First-principles data

In2Al2BP5 (space group Cm), +2.4% biaxial strain in the (010) plane; GW (G0W0@r2SCAN); theoretical band-gap energy 1.55 eV
cubic MgIrRhAl (space group F4̄3m); LDA; theoretical band-gap energy 0.00 eV
orthorhombic FeCo₄Pt₆Rh (space group Pmm2); HSEsol; theoretical band-gap energy 0.00 eV
LiC12, sheet; WC; theoretical band-gap energy 0.00 eV
tetragonal LiLuO₂ (space group I4₁/amd); HSE06; theoretical band-gap energy 5.93 eV
O1-NiO₂ (space group P3̄m1), +1.5% uniaxial strain along [0001]; DD-r2SCANH; theoretical band-gap energy 2.46 eV
gamma-InSe (space group R3m), +2% uniaxial strain along [1-100], other dimensions held; HSE06+D3; theoretical band-gap energy 1.05 eV [observed: unstrained InSe (γ, R3m): band gap 1.25 eV (single crystal, 298 K, PL peak energy, exfoliated multilayer flake about 20 nm thick, photoluminescence)]
orthorhombic FeSi₂, -3% biaxial strain in the (010) plane, other dimensions held; HSE06; theoretical band-gap energy 1.78 eV [observed: FeSi2 (β, Cmce): band gap 0.83 eV (single crystal, indirect, p-type, extrapolated to 0 K, exciton binding energy of 12.6 meV assumed, optical absorption)]
orthorhombic HfRuGa₂ (space group Cmcm), on the lattice of HfCoGa2; r2SCAN; theoretical band-gap energy 0.00 eV
monoclinic Ni₄Au₂CuAgPb₈ (space group C2/m), at 1 GPa; optB88-vdW; theoretical band-gap energy 0.00 eV
rhombohedral PbSrSTe (space group R3m); LDA; theoretical band-gap energy 1.65 eV
cubic IrRhZnAl (space group F4̄3m); PBEsol; theoretical band-gap energy 0.00 eV